compound; case; method; remark; result
amorphous Si3N4 substrate covered with NH2 at 4.3 per nm² and NH at 4.3 per nm²; etch step (*N)2(*NH)Si(OH) + H2O(g) → (*N)(*NH)Si(OH)2 + *NH (H2O breaking the Si-N back bond (to *N)), cleavage of the 1.86 Å bond of the Si initially coordinated by O at 1.64 Å and N at 1.71, 1.79 and 1.86 Å, cell area 1.16 nm²; r2SCAN+rVV10; "one patch of a glass that a learned potential made; one site of one small amorphous model; the surface is metastable, as it has a lower form"; "vacuum-referenced highest occupied eigenvalue of the slab prior to the step -4.71 eV; E_LUMO (slab, before reaction, vs. vacuum) -0.88 eV; difference in outward supercell dipole between the transition state and the starting surface (TS minus surface) 0.05 e Å; TS Hirshfeld charge (reacting N atom) -0.34 e"
H/Ge(111) at a coverage of one H on every top-layer Ge atom; "etch step F2(g) → F (on a further Ge) + F (on a further Ge), with the surface's Ge-H parted, and Ge-H and H-F formed (the first reaction of F2 near the Ge-Ge back bond of (*Ge)GeF3; once the site has reacted with 2 HF), simulation cell of 1.25 nm²"; r2SCAN+rVV10; its k-points omit Γ, so the gap may be too wide; "vacuum-referenced highest occupied eigenvalue of the slab prior to the step -5.44 eV; E_LUMO (slab, before reaction, vs. vacuum) -3.98 eV"
OH-terminated α-cristobalite SiO2(101) with 4.9 OH nm⁻² as single silanols; reaction O-H* + SiH2(NMe2)2 → O-SiH2(NMe2)* + HNMe2 (first ligand exchange), in-plane supercell area of 1.63 nm²; r2SCAN+rVV10; -; "position of the slab's highest filled level on the vacuum scale prior to the reaction step -8.31 eV; pre-reaction slab LUMO (vs. vacuum) -1.60 eV"
Cl/Si(100)-(2×1) with Cl-Si-Si-Cl dimers; "etch step (*Si)2(*SiCl)SnCl + Cl2(g) → (*Si)2SnCl2 + *SiCl2 (Cl2 breaking the Sn-Si dimer bond; Sn in place of the reacting Si atom), simulation cell of 1.18 nm²"; r2SCAN+rVV10; its k-points omit Γ, so the gap may be too wide; "vacuum-referenced highest occupied eigenvalue of the slab prior to the step -6.24 eV; E_LUMO (slab, before reaction, vs. vacuum) -4.77 eV"
bare a-Al2O3; "etch step *Al + *OH + HBr(g) → *Al-Br + H2O(g) (HBr turning OH into H2O; once the site has reacted with 1 HBr), at a site with one Al that starts bonded to O at 1.78, O at 1.78, O at 1.86, O at 1.89 and O at 1.90 Å, 1.11 nm² cell"; r2SCAN+rVV10; one patch of a glass that a learned potential made; "vacuum-referenced highest occupied eigenvalue of the slab prior to the step -7.17 eV; E_LUMO (slab, before reaction, vs. vacuum) -3.13 eV; difference in outward supercell dipole between the transition state and the starting surface (TS minus surface) -0.26 e Å"